formula & case & theory & remark & result \\
\hline
the reaction Ni(tmeda)* → Ni* + tmeda* on Ni/Si-terminated NiSi(111) & tmeda: tetramethylethylenediamine & r2SCAN+rVV10//rev-vdW-DF2 & this method puts whole depositions too far uphill & ΔE of reaction with adsorbates at infinite separation 0.54 eV \\
a-Al$_2$O$_3$ (7.2 OH/nm²) & reaction OH* + ethanedithiol → C2H5S2* + H2O (ethanedithiol = 1,2-ethanedithiol), 1.11 nm² surface unit cell & rev-vdW-DF2//r2SCAN+rVV10 & not checked against measurements; one patch of a glass that a learned potential made; the slab has a lower form & E(adsorbed products) − E(separated reactants) -0.67 eV; reaction energy from the separated reactants to the separated products -0.15 eV; by-product desorption energy 0.52 eV \\
Si$_2$H$_6$* dissociation to 2 SiH$_3$* on the Si termination of CoSi$_2$(111) & - & rev-vdW-DF2 & not checked against measurements; an adsorbed state has a lower form, perhaps behind a barrier & ΔE of reaction with adsorbates at infinite separation -1.53 eV \\
elementary step SiH$_3$SiH$_2$SiH$_2$* → SiH$_3$SiH$_2$* + SiH$_2$* on Si-terminated RhSi(011) in the MnP structure (b < a < c setting) & - & RPBE//rev-vdW-DF2 & not checked against measurements; an adsorbate has partly split & ΔE of reaction with adsorbates at infinite separation -0.66 eV \\
step in which adsorbed CH$_3$CH$_2$OH and adsorbed Cl react to give adsorbed CH$_3$CH$_2$O and adsorbed HCl on Mo(110) & - & rev-vdW-DF2 & not checked against measurements & ΔE of reaction with adsorbates at infinite separation 0.88 eV \\
elementary step BCl$_2$* + * → BCl* + Cl* on Ru(0001) & - & r2SCAN+rVV10//rev-vdW-DF2 & not checked against measurements & ΔE of reaction with adsorbates at infinite separation -1.08 eV \\
amorphous Ta2O5 with 4.7 OH per nm² & reaction O-H* + Hf(NMe2)4 → O-Hf(NMe2)3* + HNMe2 (Hf(NMe2)4 = tetrakis(dimethylamido)hafnium) at a full inhibitor layer of ethanol (bound by EtOH + OH* → C2H5O* + H2O; 4.7 per nm²), less one molecule per cell,, 1.27 nm² cell & r2SCAN+rVV10 & not checked against measurements; one patch of a glass that a learned potential made; the slab has a lower form & E(adsorbed products) − E(separated reactants) -2.18 eV; reaction energy from the separated reactants to the separated products -1.93 eV \\
dissociation of adsorbed Co(C$_2$H$_4$) into Co* and C$_2$H$_4$* on Co(0001) & - & r2SCAN+rVV10//rev-vdW-DF2 & this method puts whole depositions too far uphill & ΔE of reaction with adsorbates at infinite separation 0.05 eV \\
the reaction CH2NH* → CH2N* + H* on N-terminated ε-TaN(10-11) & - & RPBE//rev-vdW-DF2 & not checked against measurements & ΔE of reaction with adsorbates at infinite separation -0.18 eV \\
breakdown of CH$_3$C(O)$_2$CC(CH$_2$)O already adsorbed on rhodium (211) into CH$_3$C(O)O* and CH$_2$C(C)O* & - & RPBE//rev-vdW-DF2 & not checked against measurements & ΔE of reaction with adsorbates at infinite separation -2.22 eV \\
reaction Ti(N(CH3)2)Cl2* → Ti(N(CH3)2)Cl* + Cl* on Al-terminated γ-TiAl(110) & - & RPBE//rev-vdW-DF2 & this method puts whole depositions too far uphill; may include the slab's own magnetism & ΔE of reaction with adsorbates at infinite separation 0.28 eV \\
a-SiO$_2$ (4.1 OH/nm²) & reaction O-H* + Hf(NMe2)4 → O-Hf(NMe2)3* + HNMe2 (Hf(NMe2)4 = tetrakis(dimethylamido)hafnium) at a full inhibitor layer of tris(dimethylamino)(methyl)silane (bound by SiMe(NMe2)3 + H* → SiC5H15N2* + C2H7N; 1.4 per nm²), less one molecule per cell,, 1.45 nm² surface unit cell & ωB97M-V//r2SCAN+rVV10 & not checked against measurements; one patch of a glass that a learned potential made; other bonds change too; the slab has a lower form & E(adsorbed products) − E(separated reactants) -3.28 eV; reaction energy from the separated reactants to the separated products -2.37 eV \\
reaction Ta(N(CH3)2)2* → Ta(N(CH3)2)* + N(CH3)2* on Si-terminated TaSi2(10-12) & - & optB88-vdW//rev-vdW-DF2 & this method puts whole depositions too far uphill & ΔE of reaction with adsorbates at infinite separation -0.02 eV \\
step in which adsorbed WHCl$_5$ and adsorbed H react to give adsorbed WCl$_5$ and adsorbed H$_2$ on W(110) & - & RPBE//rev-vdW-DF2 & this method puts whole depositions too far uphill; a pose with a barely broken bond is lower & ΔE of reaction with adsorbates at infinite separation -0.29 eV \\
AlBrI* → AlI* + Br* on the Al-terminated Al$_3$Ti(110) surface & - & RPBE//rev-vdW-DF2 & this method puts whole depositions too far uphill & ΔE of reaction with adsorbates at infinite separation 0.25 eV \\
reaction Ti(N(CH3)2)Cp(NH)* → TiCp(NH)* + N(CH3)2* on N/Ti-terminated TiN(100) & - & rev-vdW-DF2 & this method puts whole depositions too far uphill & ΔE of reaction with adsorbates at infinite separation 1.31 eV \\
amorphous SiBCN network in which 8% of the atoms are hydrogen (simulation cell Si$_{28}$B$_{24}$N$_{54}$C$_8$H$_{10}$) & reaction Si-C + HF → Si-F + H-C of one molecule with one Si-C bond, at one 1.77 Å bond picked for a low product, with the attacked Si bonded to 2 N and 1 C, and the leaving C to 1 B and 2 Si at angles of 110° and 117° to the bond & r2SCAN+rVV10 & this method missed its lab check on reaction energies; the glass is a bond-switching model; other bonds change too; this glass's gap and easiest reactions may be those of defects; the molecule splits at another bond first; the attacked bond doesn't fully break & reaction energy relative to the gas-phase molecule and the pristine glass (negative = exothermic) -3.54 eV \\
surface reaction PO(ads) → O(ads) + P(ads) on Ir(211) & - & rev-vdW-DF2 & not checked against measurements & ΔE of reaction with adsorbates at infinite separation -0.44 eV \\
the reaction CH3CH* → CH3* + CH* on Si-terminated Mo5Si3(110) & - & r2SCAN+rVV10//rev-vdW-DF2 & not checked against measurements & ΔE of reaction with adsorbates at infinite separation -0.16 eV \\
reaction CN* → C* + N* on Mo/N-terminated β-Mo2N(001) & - & RPBE//rev-vdW-DF2 & not checked against measurements & ΔE of reaction with adsorbates at infinite separation -0.84 eV \\
a-WO$_3$ with 4.1 OH/nm² (W native oxide model) & reaction OH* + BuPO3H2 → O2P(OH)Bu* + H2O (BuPO3H2 = butylphosphonic acid), 1.46 nm² surface unit cell & r2SCAN+rVV10 & not checked against measurements; one patch of a glass that a learned potential made & reaction energy from the separated reactants to the separated products -1.16 eV \\
reaction RuF5* + Al* → RuF4* + AlF* on Al-terminated RuAl(100) & - & optB88-vdW//rev-vdW-DF2 & this method puts whole depositions too far uphill & ΔE of reaction with adsorbates at infinite separation -1.91 eV \\
reaction Al(C2H5)(EtCp)* → Al(C2H5)* + (EtCp)* on Al/Co-terminated CoAl(110) & - & optB88-vdW//rev-vdW-DF2 & this method puts whole depositions too far uphill; the program warned about an electronic state & ΔE of reaction with adsorbates at infinite separation 0.02 eV \\
pristine C54-TiSi$_2$(001) & reaction Ru(chd)(CO)3 → Ru(CO)3* + chd* (with further changes of bonds; Ru(chd)(CO)3 = tricarbonyl(1,3-cyclohexadiene)ruthenium), 1.57 nm² surface unit cell & r2SCAN+rVV10 & not checked against measurements; other bonds change too; the slab has a lower form & E(adsorbed products) − E(separated reactants) -2.71 eV \\
a-HfO$_2$ (6.7 OH/nm²) & reaction O-H* + HfI4 → O-HfI3* + HI at a full inhibitor layer of trimethoxy(propyl)silane (bound by Si(nPr)(OMe)3 + H* → SiC5H13O2* + CH4O; 2.5 per nm²), less one molecule per cell,, 1.19 nm² surface unit cell & r2SCAN+rVV10 & not checked against measurements; one patch of a glass that a learned potential made & reaction energy from the separated reactants to the separated products -0.77 eV \\
the reaction AlH3Cl* → AlH2Cl* + H* on Al/Rh-terminated RhAl(110) & - & optB88-vdW//rev-vdW-DF2 & this method puts whole depositions too far uphill & ΔE of reaction with adsorbates at infinite separation -0.36 eV \\
the reaction CH3CH(CH3)NCHCNC(CH2)CH3* + O* → CH3CH(CH3)NCHCNC(CH2)CH2* + OH* on Ni(111) & - & optB88-vdW//rev-vdW-DF2 & not checked against measurements & ΔE of reaction with adsorbates at infinite separation 0.07 eV \\
H-terminated Si$_{0.5}$Ge$_{0.5}$(001)-(2×1), pseudomorphically strained to Si (−2.0%) & reaction H* + H* → H2(g) (recombinative desorption) at neighbouring atoms of two dimers in one row (Ge-H and Ge-H), surface cell area 2.36 nm² & RPBE//r2SCAN+rVV10 & not checked against measurements; one random arrangement of the alloy & net reaction energy to the desorbed, separated products 1.42 eV; reaction energy to the adsorbed products, before desorption 1.44 eV; product desorption energy -0.02 eV \\
AlHCl$_2$* → AlHCl* + Cl* on Al/Ir-terminated IrAl(110) & - & optB88-vdW//rev-vdW-DF2 & this method puts whole depositions too far uphill; a bond is so stretched that an adsorbate may be little more than its pieces & ΔE of reaction with adsorbates at infinite separation 0.35 eV \\
organosilica glass (SiCOH) with equimolar CH3 and Si (model composition Si$_{22}$C$_{22}$O$_{33}$H$_{66}$) & reaction Si-O + HF → Si-F + H-O of one molecule with one Si-O bond, representative scissile bond of 1.63 Å, attacked Si center bearing 3 O and 1 C, departing O 2-fold coordinated by Si with a bond angle of 148° & r2SCAN on r2SCAN+rVV10 geometries & the same calculation in r2SCAN+rVV10 missed its lab check on reaction energies; the glass is a bond-switching model & reaction energy relative to the gas-phase molecule and the pristine glass (negative = exothermic) -0.23 eV \\
a-InGaZnO$_4$ (6.9 OH/nm²) & reaction [C6H6N]* + MoO2Cl2 → Cl* + [C6H6N]MoO2Cl at a full inhibitor layer of aniline (bound by aniline + OH* → C6H6N* + H2O; 4.3 per nm²), less one molecule per cell,, 1.16 nm² surface unit cell & optB88-vdW//r2SCAN+rVV10 & not checked against measurements; one patch of a glass that a learned potential made; the slab has a lower form & reaction energy from the separated reactants to the separated products 1.03 eV \\
bare Cu(111) slab & reaction Hf(NMe2)4 → Hf(NMe2)3* + NMe2* (Hf(NMe2)4 = tetrakis(dimethylamido)hafnium) at a full inhibitor layer of diethyl sulfide (bound by Et2S → C4H9S* + ½ H2; 2.7 per nm²), less one molecule per cell,, 1.48 nm² surface unit cell & r2SCAN+rVV10 & not checked against measurements; the inhibitors move aside, over an unknown barrier & E(adsorbed products) − E(separated reactants) -0.39 eV \\